1. SrPb2Te3 [Immm]: PET-OMat-S (machine-learned potential) (remark: without LO-TO splitting) highest phonon wavenumber at q = 0 (without LO–TO splitting) 130 cm^-1
2. tetragonal AuCs<sub>5</sub>O<sub>2</sub>Se [P4/mmm, no. 123]: MACE-MPA-0 (machine-learned potential) incompressibility 17 GPa
3. triclinic BrClGa<sub>2</sub>Te<sub>2</sub> [P-1, no. 2], ordered P-1 structure with 50% unlike-atom pairs: r2SCAN+D3(BJ) formation energy from the elements -0.8 eV atom⁻¹
4. tetragonal AgEuFS [P4/nmm, no. 129]: SevenNet-0 (machine-learned potential) elastic stiffness c44 16.62 GPa, Poisson's ratio from the Hill-averaged bulk and shear moduli 0.349, longitudinal wave velocity of the polycrystalline aggregate 3.684 km s⁻¹, speed of sound (shear waves, polycrystal) 1.774 km s⁻¹, elastic Debye temperature θ<sub>D</sub> 222.7 K